Relaxed structures from a DFT study of the reaction (CH3)2NNH2* → CH3N(CH2)NH2* + H* on Rh(111) precovered with 3.0 PF3 per nm²

They can include metastable forms and reference structures, such as a clean host or a free molecule. Learned potentials proposed many of the starting structures, and made any amorphous part.

A slab (F9P3Rh64), relaxed in rev-vdW-DF2 with the first 32 atoms held:
76
Lattice="10.7803 0 0 -5.3901 9.336 0 0 0 25" pbc="T T F"
Rh 0 1.556 6
Rh 2.695 1.556 6
Rh 5.39 1.556 6
Rh 8.085 1.556 6
Rh -1.347 3.89 6
Rh 1.347 3.89 6
Rh 4.043 3.89 6
Rh 6.738 3.89 6
Rh -2.695 6.224 6
Rh 0 6.224 6
Rh 2.695 6.224 6
Rh 5.39 6.224 6
Rh -4.043 8.558 6
Rh -1.348 8.558 6
Rh 1.348 8.558 6
Rh 4.043 8.558 6
Rh 1.347 0.778 8.2
Rh 4.043 0.778 8.2
Rh 6.738 0.778 8.2
Rh 9.433 0.778 8.2
Rh 0 3.112 8.2
Rh 2.695 3.112 8.2
Rh 5.39 3.112 8.2
Rh 8.085 3.112 8.2
Rh -1.347 5.446 8.2
Rh 1.347 5.446 8.2
Rh 4.043 5.446 8.2
Rh 6.738 5.446 8.2
Rh -2.695 7.78 8.2
Rh 0 7.78 8.2
Rh 2.695 7.78 8.2
Rh 5.39 7.78 8.2
Rh 2.691 0.004 10.365
Rh 8.082 0.001 10.362
Rh 1.348 2.332 10.367
Rh 4.033 2.333 10.364
Rh 6.738 2.327 10.363
Rh 9.423 2.328 10.361
Rh 0 4.676 10.362
Rh 2.689 4.68 10.381
Rh 5.382 4.678 10.361
Rh 8.079 4.673 10.365
Rh -1.34 7.009 10.361
Rh 1.349 7.007 10.381
Rh 4.03 7.007 10.382
Rh 6.723 7.01 10.359
Rh 0 9.334 10.387
Rh 5.377 9.335 10.387
Rh 2.685 1.587 12.514
Rh 8.075 1.587 12.515
Rh -1.357 3.896 12.525
Rh 1.323 3.886 12.526
Rh 4.052 3.88 12.525
Rh 6.731 3.9 12.528
Rh -2.706 6.239 12.525
Rh -0.029 6.207 12.519
Rh 5.402 6.207 12.518
Rh -0.015 1.581 12.598
Rh 5.38 1.581 12.591
Rh -4.038 8.557 12.6
Rh -1.374 8.56 12.595
Rh 1.345 8.568 12.604
Rh 4.021 8.566 12.591
Rh 2.688 6.216 12.713
P 0.101 0.088 14.459
P 5.345 0.068 14.454
P 2.69 6.086 14.862
F 6.552 0.681 15.312
F 9.657 0.686 15.304
F 1.235 0.821 15.316
F 4.197 0.802 15.297
F -0.125 8.042 15.307
F 5.548 8.056 15.306
F 1.496 5.348 15.572
F 3.874 5.319 15.56
F 2.713 7.385 15.735
